Calculated properties

Task: estimate the HISS result for AuTl₂K₃O₂Te in P4̄m2.
Answer: theoretical bandgap energy 1.66 eV

Q: What does HSE06 give for SrCaLu4O8 in Amm2?
A: The theoretical bandgap energy is 4.73 eV.